| Formula | System | Method | Remark | Integrated IR absorption intensity per cell, polarised along the surface normal [km/mol] |
|---|---|---|---|---|
| α-cristobalite SiO₂(101) with a single-silanol density of 4.9 nm⁻² | band of the bend of OH bonded to Hf and Si (the lower in wavenumber of 2 such; one mode per cell) at the reacting site before the step Hf-O-H* + GaMe3 → Hf-O-GaMe2* + CH4 (earlier: HfCl4 binds at O-H and loses Cl as HCl, then H2O replaces the grafted group's Cl with OH, releasing HCl (three times)), 1.6 nm² per periodic cell | DFT-PBEsol | not checked against measurements; less sure, as it couples to atoms that were held | 24 |